Computed values

compound  symmetry  system  functional  result
NiAs-type MgTe  P6<sub>3</sub>/mmc  (11-20) surface, 12.5 Å thick film  DFT-HSE06  mean distance to the closest neighbouring atom 2.863 Å; z<sub>max</sub> − z<sub>min</sub> of the slab's atomic positions 13.45 Å; minimum interatomic distance 2.861 Å
hafnium indium boride (Hf<sub>2</sub>InB<sub>2</sub>)  Cmmm  (110) surface, 9.1 Å thick film  DFT-r2SCAN  mean distance to the closest neighbouring atom 2.265 Å; z<sub>max</sub> − z<sub>min</sub> of the slab's atomic positions 8.164 Å; minimum interatomic distance 1.697 Å
AgInSe2  -  (11-20) film, about 9 Å thick (on the ordered crystal's own axes), with S for the outermost Se  DFT-PBEsol  mean distance to the closest neighbouring atom 2.490 Å; out-of-plane distance between the outermost atoms 7.230 Å; separation between a replacement atom and the closest atom in the rest of the thin film 2.378 Å
CuP2  P21/c  (001) surface, 3.4 Å film  DFT-r2SCAN  mean distance to the closest neighbouring atom 2.157 Å; z<sub>max</sub> − z<sub>min</sub> of the slab's atomic positions 2.419 Å; minimum interatomic distance 2.097 Å
Ra<sub>2</sub>Sn intermetallic  Fm-3m  (111) surface, 14.7 Å thick film  DFT-HSE06  mean distance to the closest neighbouring atom 3.750 Å; z<sub>max</sub> − z<sub>min</sub> of the slab's atomic positions 12.60 Å; minimum interatomic distance 3.742 Å
TiVO4  -  (010) film, about 8 Å thick ({100} on the underlying tetragonal axes), with S for the outermost O  DFT-PBEsol  mean distance to the closest neighbouring atom 1.858 Å; out-of-plane distance between the outermost atoms 8.212 Å; separation between a replacement atom and the closest atom in the rest of the thin film 2.334 Å
Sc<sub>5</sub>Si<sub>2</sub>Te<sub>2</sub>  Cmce  (100) surface, 14.2 Å thick film  DFT-r2SCAN  mean distance to the closest neighbouring atom 2.776 Å; z<sub>max</sub> − z<sub>min</sub> of the slab's atomic positions 13.20 Å; minimum interatomic distance 2.632 Å
LaZnAl intermetallic  C2/m  (110) surface, 3.9 Å thick film  DFT-r2SCAN  mean distance to the closest neighbouring atom 2.712 Å; z<sub>max</sub> − z<sub>min</sub> of the slab's atomic positions 2.488 Å; minimum interatomic distance 2.479 Å
Li4CuNBr2  Immm  (100) surface, 7.3 Å film  DFT-r2SCAN  mean distance to the closest neighbouring atom 2.064 Å; z<sub>max</sub> − z<sub>min</sub> of the slab's atomic positions 6.077 Å; minimum interatomic distance 1.751 Å
barium titanium oxide (BaTiO<sub>3</sub>)  C2/m  (001) surface, 12.1 Å thick film  DFT-HSE06  mean distance to the closest neighbouring atom 1.967 Å; z<sub>max</sub> − z<sub>min</sub> of the slab's atomic positions 10.64 Å; minimum interatomic distance 1.694 Å
Sc3Ir2Ga4  C2/m  (001) surface, 13.9 Å film  DFT-r2SCAN  mean distance to the closest neighbouring atom 2.619 Å; z<sub>max</sub> − z<sub>min</sub> of the slab's atomic positions 12.52 Å; minimum interatomic distance 2.473 Å
Zr<sub>2</sub>Co<sub>2</sub>Al intermetallic  Immm  (100) surface, 4.0 Å thick film  DFT-r2SCAN  mean distance to the closest neighbouring atom 2.403 Å; z<sub>max</sub> − z<sub>min</sub> of the slab's atomic positions 2.661 Å; minimum interatomic distance 2.284 Å